Task: estimate the r2SCAN+SOC result for the (101̄0) surface of Y₃As₂Bi (space group P3̄m1) (10.7 Å film) (remark: doubtful: it includes the strain energy of another functional's geometry).
Answer: surface formation energy 1.61 J m-2

Task: estimate the HSE06 result for a neutral O vacancy defect (Vac_O) in CdCoC₂O₆ (space group R3̄) (40-atom cell, from the pure elements).
Answer: E_f 4.56 eV

Q: What does PBEsol give for TaNi₃ (space group R3̄m)?
A: The average DOS within approximately ±0.4 eV of the Fermi level is 0.681 states/eV per atom.

Q: What does SOGGA11 give for Be₂Si₂As₃P (space group Pm)?
A: The bulk modulus is 86 GPa.

Q: What does HSE06 give for CaPb₄Se₅ (space group I4/m)?
A: The cell volume per atom is 28.8 Å³ per atom.

Task: estimate the r2SCAN result for a Cr-for-Co substitution (Cr_Co) in C15 NbCo₂ (1 in 16).
Answer: average DOS within approximately ±0.4 eV of the Fermi level 1.366 states/eV per atom

Q: What does r2SCAN give for the (100) surface of Y₄AsTe₃ (space group I4/mmm) (9.0 Å film)?
A: The work function φ is 2.80 eV.

Q: What does LDA give for the (110) surface of CdS (space group P42/mnm) (17.5 Å film) (remark: doubtful)?
A: The work function φ is 5.08 eV.
As measured, CdS (wurtzite, P63mc) has a work function of 4.4 eV (n-type).

Task: estimate the r2SCAN+D3(BJ) result for a nanosheet of Hf₃VTe₈ (space group R3̄m) (2 layers).
Answer: average DOS within approximately ±0.2 eV of the Fermi level 0.399 states/eV per atom and spin polarization near the Fermi level 66.98 %

Q: What does r2SCAN give for CaAu₃Zn₃ (space group P6₃/m)?
A: The formation enthalpy is -0.39 eV per atom.

Task: estimate the HISS result for the (010) surface of Y3Sc2AlN6 (space group C2/m) (14.7 Å film).
Answer: conduction band minimum below the vacuum level 1.59 eV

Q: What does r2SCAN give for BaLu2NiO5 (space group Immm)?
A: The formation enthalpy is -3.06 eV per atom.

Q: What does MACE-MPA-0+D3(BJ) (machine-learned potential) give for BaVF₆ (space group R3̄m)?
A: The cell volume per atom is 14.8 Å³ per atom.

Q: What does BEEF-vdW give for La₃Cu (space group Imm2) (remark: doubtful: it includes the strain energy of another functional's geometry)?
A: The formation enthalpy is -0.05 eV per atom.

Q: What does r2SCAN give for La₂RhFeSi₄ (space group Pm)?
A: The cell volume per atom is 18.5 Å³ per atom.

Q: What does HSE06 give for Be substituting for Pd in L12 FePd3 (space group Pm-3m) (1 in 24) (remark: doubtful: it includes the strain energy of another functional's geometry)?
A: The substitutional energy is -0.33 eV.

Q: What does r2SCAN give for Ba2SrMnSO5 (space group I4mm) (remark: doubtful: it includes the strain energy of another functional's geometry)?
A: The ΔE_mix vs. Fm3̄m Ba₂SrMnO₆ and Fm3̄m Ba₂SrMnS₆ is 2.545 meV per atom.

Q: What does rev-vdW-DF2 give for InSb₂Te₄ (space group R3̄m)?
A: The cell volume per atom is 31.8 Å³ per atom.

Task: estimate the PBEsol result for Cu₂Ge (space group P4/nmm).
Answer: average DOS within approximately ±0.4 eV of the Fermi level 0.326 states/eV per atom

Task: estimate the r2SCAN result for RbNaZnS₂ (space group C2/c).
Answer: hole effective mass mh* harmonically averaged over directions 0.993 m₀

Q: What does PBEsol give for a (001)-oriented film of ZrTiSi (about 7 Å thick (on the ordered crystal's own axes))?
A: The average DOS within approximately ±0.2 eV of the Fermi level is 1.182 states/eV per atom.

Task: estimate the r2SCAN+D3(BJ) result for HBiSe₂O₆ (space group Cmc2₁) (remark: without LO-TO splitting).
Answer: highest optical phonon frequency at Γ 3715 cm⁻¹

Task: estimate the vdW-DF-cx result for Mg₃Te₂Se (space group Immm).
Answer: Debye temperature ΘD from the average sound velocity 322.4 K

Task: estimate the PBEsol result for the (100) surface of potassium silver trifluoride (KAgF₃) (space group Pnma) (6.2 Å film).
Answer: surface formation energy 0.21 J m-2